compound	symmetry	method	formation energy [eV atom⁻¹]
Li3MgV2Pd18	I4mm	PBEsol	-0.3